YSb [P4/mmm, no. 123] / OFR2 / formation energy -0.90 eV atom⁻¹ [measured: YSb (NaCl type, Fm-3m): formation enthalpy -1.15 eV/atom]
AsN2F5 [Immm, no. 71] / r2SCAN+D3(BJ) / formation energy -1.64 eV atom⁻¹
Mg5Pt6Al [Immm, no. 71] / mBEEF (remark: doubtful: it includes the strain energy of another functional's geometry) / formation energy -1.03 eV atom⁻¹
Cu2HfSSe2 [C2/m, no. 12] / DFT-PBEsol / formation energy -0.80 eV atom⁻¹
ZrTaGa4 [P6/mmm, no. 191] / DFT-r2SCAN / formation energy -0.20 eV atom⁻¹
cubic perovskite LiSrH3 / DFT-PBEsol / formation energy -0.57 eV atom⁻¹
Mg2CdGeS4 [Cm] / rev-vdW-DF2 / formation energy -1.03 eV atom⁻¹
W3BC3 [Imm2] / DFT-r2SCAN / formation energy 0.78 eV atom⁻¹
Sc5Co4Sn [P4/mmm] / optPBE-vdW / formation energy -0.44 eV atom⁻¹
K2GeBr4 [I4/mmm, no. 139] / DFT-HSE06 / formation energy -1.35 eV atom⁻¹
ZrNi2As2 [I4/mmm, no. 139] / MS-PBEl / formation energy -0.59 eV atom⁻¹
IrCo4Ni2 [R3m, no. 160] / DFT-r2SCAN / formation energy 0.05 eV atom⁻¹